- Ga5P4Sb (Cm, monoclinic), (010) surface, 5.9 Å film: HSE calculated band gap 0.9 eV